crystal, symmetry, system, theory, result
Li5Cr8Mo3O19, #1, -, r2SCAN+U, ΔHf -2.2 eV atom⁻¹
Y3PdAl3Si2, #189, -, r2SCAN, crystal density 4.86 g/cc; formation energy with respect to competing phases -26 meV per atom; E_coh per atom 4.91 eV atom⁻¹; electronic density of states at the Fermi level N(EF) 0.37 per eV per atom
NaLuF4, P1, -, r2SCAN, crystal density 6.56 g/cc; formation energy with respect to competing phases -41 meV per atom; E_coh per atom 5.44 eV atom⁻¹
NaB2, #191, -, PBE, crystal density 2.15 g/cc; E_coh per atom 4.22 eV atom⁻¹; electronic density of states at the Fermi level N(EF) 0.33 per eV per atom
(C2H3N)2(Br2), #12, -, vdW-DF2, net spin moment 0.0 μB/atom
BiCdO2I, P4/nmm, -, r2SCAN+rVV10, crystal density 7.55 g/cc; formation energy with respect to competing phases 206 meV per atom; E_coh per atom 3.19 eV atom⁻¹; electronic density of states at the Fermi level N(EF) 0.17 per eV per atom
K2Sc2GeSe5, #160, start: r²SCAN, G₀W₀@r2SCAN, smallest direct quasiparticle gap from G0W0 on top of r2SCAN 2.97 eV; difference between the direct and fundamental band gaps (G0W0 from r2SCAN) 0.70 eV
MgZnP4, #14, -, r2SCAN+rVV10, theoretical smallest direct gap 1.10 eV
Mn3AuO6, #10, -, r2SCAN+U, crystal density 6.25 g/cc; formation energy with respect to competing phases 71 meV per atom; electronic density of states at the Fermi level N(EF) 0.04 per eV per atom
CaZn2Sb2, #164, -, r2SCAN+rVV10, crystal density 5.48 g/cc; formation energy with respect to competing phases -40 meV per atom; E_coh per atom 2.79 eV atom⁻¹
Li4AgI5, R3m, -, HSEsol, net spin moment 0.0 μB/atom
Ba2ZrO3F2, #129, -, HSE06, theoretical smallest direct gap 5.25 eV